DFT results

NiAl (nickel monoaluminide) (Pm3̄m), slip by 1/2[11̄1] on the (110) plane, 3% tensile strain normal to the plane, including the work done against the constant normal stress by r²SCAN => slip vector length 2.480 Å
fluorinated (1̄11)-oriented slab of monoclinic HfO₂ with 18.3 × 10¹⁴ fluorine atoms per cm², reaction Hf(PMe3)* + PMe3(g) → Hf(PMe3)2* at a top Hf atom (originally bonded to already come out onto the surface, 6.3 Å from its site, and has 6 F), restructured surface, 1.31 nm² supercell by RPBE//r²SCAN+rVV10 (remark: not checked against measurements; a state may be metastable; the surface has many rebuilt forms, and lower ones may exist; the surface is metastable, as it has a lower form) => reaction energy of the ligand's uptake -0.34 eV
fluorinated α-Al₂O₃ (0001) surface with an F coverage of 10.2 nm⁻², reaction Al* + 3 F* + 2 HI(g) → Al vacancy + AlFI2(g) + 2 HF(g) at a top Al atom (originally bonded to 3 F and 3 O), restructured surface, 1.37 nm² supercell by RPBE//r²SCAN+rVV10 (remark: r2SCAN+rVV10 missed its lab check on which materials etch; the starting site has a lower form; the surface has many rebuilt forms, and lower ones may exist) => overall reaction energy per atom removed 3.40 eV
reaction N2* → 2 N* on Si-terminated hexagonal MoSi2(10-11) by r²SCAN+rVV10//rev-vdW-DF2 (remark: not checked against measurements; the surface itself rearranges) => reaction energy (each species adsorbed separately) -0.80 eV
the reaction TiNCl2* → TiCl2* + N* on N/Ti-terminated TiN(100) by RPBE//rev-vdW-DF2 (remark: this method puts whole depositions too far uphill) => reaction energy (each species adsorbed separately) 2.81 eV
NO adlayer on the Ni/Si-terminated NiSi(010) surface (b < a < c), lateral cell area: 1.16 nm² by r²SCAN+rVV10//rev-vdW-DF2 (remark: not checked against measurements; at best metastable in rev-vdW-DF2) => mean adsorption energy per adsorbate (negative if bound) (13.9 per nm²) -1.43 eV
gaseous tetramethylsilane (SiMe4), Si atom (bonded to 4 C), gas phase, single molecule by RPBE ΔSCF on r²SCAN+rVV10 geometries => core-level Si 2p3/2 binding energy (from the vacuum level, calibrated to one measured line) 105.65 eV, core-level Si 2p3/2 binding-energy shift (relative to Si bonded to 4 H in gaseous SiH4) -1.45 eV
gas-phase dissociative ionization e⁻ + GaMe2(OAc) → GaMe(OAc)⁺ + CH3 + 2 e⁻ by B2GP-PLYP-D3(BJ)//ωB97X-D3(BJ) (remark: not checked against measurements) => thermochemical threshold energy at 0 K 9.60 eV
one Ag-for-Si substitution 0.5 Å deep in tetragonal WSi₂(112) with Si termination by r²SCAN+rVV10 on rescaled rev-vdW-DF2 geometries (remark: the same calculation in rev-vdW-DF2 missed its lab check on pure metals) => substitution energy (Ag taken from solid Ag, Si returned to solid Si) 0.55 eV, segregation energy (from the like site 4.4 Å deep, negative if this site is favored) -2.62 eV
AlN(0001) with 0.75 ML NH₂ + 0.25 ML NH₃ on the surface Al atoms, reaction N-H* + HfCpCl3 → N-Hf(C5H5)Cl2* + HCl (HfCpCl3 = trichloro(cyclopentadienyl)hafnium), 1.00 nm² supercell, gas pressure 10 Pa by transition-state theory on optB88-vdW//r²SCAN+rVV10 (remark: r2SCAN+rVV10 missed its lab check on sticking probabilities; the adsorbed by-product has given its proton to another atom; the polar slab has an unscreened field) => log10 of the net rate per site in s⁻¹, ignoring competing reactions (150 °C) -8.2, log10 of the net rate per site in s⁻¹, ignoring competing reactions (250 °C) -7.2, log10 of the net rate per site in s⁻¹, ignoring competing reactions (350 °C) -6.5, log10 of the net rate per site in s⁻¹, ignoring competing reactions (450 °C) -6.0
NH₃ on the bare 4H-SiC(112̄0) surface, adsorbed without dissociation, 0.93/nm² by r²SCAN+rVV10 (remark: this method missed its lab check) => adsorption energy (negative if bound) -2.37 eV
V_O + 2 F near the a-HfO₂/a-SiO₂ interface, 0.3 Å deep in a-HfO₂, measured from interface 1 by HSE06 (remark: one site in one model; shallow levels aren't counted) => stable charge across the gap of amorphous HfO2 0.00 e
reactant complex of the gas-phase abstraction Ni(tmeda)Cl2 + CH3 → Ni(CH3N(CH3)CH2CHN(CH3)CH3)Cl2 + CH4, doublet; tmeda: tetramethylethylenediamine by PW6B95-D3(BJ)//ωB97X-D3(BJ) (remark: not checked against measurements; spin-contaminated) => enthalpy at 298 K relative to the separated reactants 9.3 kJ/mol
hydroxylated monoclinic ZrO₂(1̄11) with 4.5 bridging OH nm⁻², reaction [C6H5N]H* + MoO2Cl2 → [C6H5N]MoO2Cl* + HCl at a full inhibitor layer of aniline (bound by aniline + OH* → C6H6N* + H2O; 2.3 per nm²), less one molecule per cell,, slab cell with a surface area of 1.33 nm² by optB88-vdW//r²SCAN+rVV10 (remark: not checked against measurements) => reaction energy (from the separated reactants to the separated products) -1.61 eV
a single Mo adatom on Mo(110) with Ge in a quarter of its top layer by RPBE (remark: the same calculation in r2SCAN+rVV10 missed its lab check on metal adatoms; the added element's arrangement is assumed) => adsorption energy from the free atom (negative if bound) -3.992 eV
amorphous Si₃₆O₇₅H₆ cell representing SiO₂ with one OH per six silicon atoms, one He atom, static geometry at the minimum-energy site of one simulation cell, centre 2.98 Å from the closest atom of the guest-free glass, closest contact He···O = 2.98 Å by r²SCAN+rVV10 (remark: the glass is a bond-switching model) => harmonic wavenumber of the guest with the glass held still (highest mode) 110 cm-1, harmonic wavenumber of the guest with the glass held still (2nd highest mode) 60 cm-1
gaseous VMe4, name: tetramethylvanadium by binary-encounter-Bethe (BEB) theory on Hartree-Fock orbitals with an ωB97M-V threshold (remark: not checked against measurements; Hartree-Fock's electronic state may differ from DFT's) => electron-impact ionization rate coefficient (Maxwellian electrons, kT = 2 eV) 4.7e-16 m³/s, electron-impact ionization rate coefficient (Maxwellian electrons, kT = 3 eV) 3.3e-15 m³/s, electron-impact ionization rate coefficient (Maxwellian electrons, kT = 5 eV) 2.1e-14 m³/s, electron-impact ionization rate coefficient (Maxwellian electrons, kT = 10 eV) 1.1e-13 m³/s
InLaNi (P6̄2m), at the r2SCAN equilibrium geometry by r²SCAN => ballistic conductance per area (across the (0001) plane) 0.576 ×10¹⁵ S/m², ballistic conductance per area (across the (10-10) plane) 0.363 ×10¹⁵ S/m², ballistic conductance per area (across the (11-20) plane) 0.364 ×10¹⁵ S/m², ballistic conductance per area (across the (10-11) plane) 0.539 ×10¹⁵ S/m²
lone hafnium atom on a free-standing one-layer 1H-MoSe₂ membrane with one missing Se atom in the top face by HSE06+rVV10 on r²SCAN+rVV10 geometries (remark: not checked against measurements; from below, a trap on the path costs more to leave; the highest hop lies on one face, not in the crossing; assumes that the spin changes freely; leaving the opening costs more) => barrier to pass through the sheet from where it lands (from above) 4.26 eV, barrier to pass through the sheet from where it lands (from below) 0.05 eV
InS₂Ta (P6₃/mmc), at the r2SCAN equilibrium geometry by PBEsol + Boltzmann transport with a constant mean free path (remark: not checked against measurements; without dispersion, so weakly bound layers or chains may lie too far apart) => transverse orbital magnetoresistance Δρ/ρ (averaged over three axes, with field times mean free path at 100 T nm) 1.7 %, transverse orbital magnetoresistance Δρ/ρ (averaged over three axes, with field times mean free path at 1000 T nm) 34 %, longitudinal orbital magnetoresistance Δρ/ρ (averaged over three axes, with field times mean free path at 100 T nm) 0.51 %, longitudinal orbital magnetoresistance Δρ/ρ (averaged over three axes, with field times mean free path at 1000 T nm) 8.6 %
an SnS-type monolayer of GeSe, at +2% biaxial strain, uniform polarization reversal at fixed lattice, s is the path length over all atoms by r²SCAN+rVV10 (remark: not checked against measurements) => energy relative to the start at s = 0.2 Å 69.9 meV per 4-atom cell, energy relative to the start at s = 0.45 Å 315.9 meV per 4-atom cell, energy relative to the start at s = 0.68 Å 435.3 meV per 4-atom cell, energy relative to the start at s = 1.06 Å 247.1 meV per 4-atom cell, energy relative to the start at s = 1.31 Å 217.4 meV per 4-atom cell
In2O3 (Ia-3) with Sn on 1.56% of the In sites (4.8×10²⁰ cm⁻³), periodic array of neutral dopants, site beside 6 O, at the undoped r2SCAN lattice, site symmetry -3, no spin-orbit coupling by TASK on r²SCAN geometries (remark: not checked against measurements; another form is close in energy, and other methods may prefer it) => number of free electrons per dopant 1
CHCHCHCHCH adsorbed on the Ir (111) facet by optB88-vdW//rev-vdW-DF2 (remark: the same calculation in rev-vdW-DF2 missed its lab check) => formation energy (against CH4(g) and H2(g)) 3.95 eV
polar o-phase of HfO₂ (Pca2₁), (001) film, -3% biaxial strain, homogeneous switching via Pbcm with O crossing the cation planes by PBEsol (remark: the same calculation in r2SCAN+rVV10 missed its lab check; real films switch at far lower fields) => intrinsic coercive field from the path's steepest slope (forward) 18.1 MV/cm, intrinsic coercive field from the path's steepest slope (backward) 18.0 MV/cm
amorphous In-Ga-Zn-O (In:Ga:Zn = 5:1:3), O atom (bonded to 3 In and 1 Ga at 1.85 to 2.34 Å), pristine, quenched model 1 by LAK on r²SCAN geometries (remark: such values missed their lab check; a learned potential made the glass) => quadrupole coupling C_Q of ¹⁷O 2.39 MHz
bare Ru(0001), C atom (in C8H20N2Si; bonded to 3 H and C; one of 4 alike) of reacted SiH2(NEt2)2 (split into C8H20N2Si (on Ru) and 2 × H (on Ru)), coverage 0.63 per nm² by RPBE ΔSCF on r²SCAN+rVV10 geometries (remark: not checked against measurements; other products may be lower; a charge-transfer final state, so the main line may lie higher) => core-level C 1s binding-energy shift (relative to C bonded to 3 H and C in gaseous SiH2(NEt2)2, after adding the adsorbate-free surface's work function) -0.29 eV
a Ge dangling bond (backed by two Ge and one O) near the interface of GeO2 on Ge(001), 0.9 Å into the Ge from interface 1, total charge 0, reaction: Ge-H + H′2 → Ge-H′ + HH′ by HSE06 (remark: one path at one site in one model; an end point may not be fully relaxed; more than one step, with one saddle converged; not checked against measurements) => forward barrier 2.55 eV, reverse barrier 2.74 eV
bilayer of WSSe (Se-W-S from the bottom) on MoSSe (S-Mo-Se from the bottom) in AbA AcA stacking, stacking listed bottom to top, anions in uppercase, layers strained to a common in-plane lattice constant by HSE06-D3(BJ) on r²SCAN+rVV10 geometries (remark: not checked against measurements) => electrostatic potential step (vacuum above minus below) 46.7 mV
the aqueous cleavage of the Si-Si bond of Si(SiH3)2(OH)-SiH3 (a cluster model of silicon) by F⁻ with NH4⁺, 3 further explicit waters, etchant at 1 mol/L, its parts already together, an alternative to the lowest path found, direct path with no adduct by PBE0-D3(BJ)/SMD//B3LYP-D4 (remark: this method missed its lab check; rough, as a constrained structure stands in for a saddle) => Gibbs energy barrier at 25 °C (largest rise from the reactants or any minimum reached first) 83.8 kJ/mol
reaction Mo((CH3)3CN)2(CH3NCH2)(N(CH3)2)* → Mo((CH3)3CN)2(N(CH3)2)* + CH3NCH2* on Mo/N-terminated β-Mo2N(001) by harmonic transition-state theory on RPBE//rev-vdW-DF2 (remark: the program warned about an electronic state; no saddle, and the path may rise further) => log10 of the forward rate constant in s⁻¹ (200 °C) 13.0, log10 of the forward rate constant in s⁻¹ (300 °C) 13.0, log10 of the forward rate constant in s⁻¹ (400 °C) 13.0, log10 of the backward rate constant in s⁻¹ (300 °C, per site at unit coverages) 1.5
an isolated pair of neutral O and Re atoms, lowest electronic state found, relative to the separate atoms by scalar-relativistic MP2 (remark: not checked against measurements; lacks spin-orbit coupling, which matters here) => interaction energy (1.4 Å apart) -3.023 eV, interaction energy (1.5 Å apart) -4.954 eV
Si(100)-(2×1):F with F–Si–Si–F dimers, surface Si atom (bonded to 2 F and 2 Si; 1.5 Å below the adsorbate-free surface's top heavy atom) beside reacted GaMe3 (split into C2H6Ga (on Si) and CH3 (on Si)), surface coverage 0.85 nm⁻² by PBEsol ΔSCF on r²SCAN+rVV10 geometries (remark: its lab check passed, but had no case like this; other products may be lower) => core-level Si 2p3/2 binding energy (from the vacuum level of the adsorbate-free surface, calibrated to one measured line) 107.92 eV, core-level Si 2p3/2 binding-energy shift (relative to the substrate's own line) 2.28 eV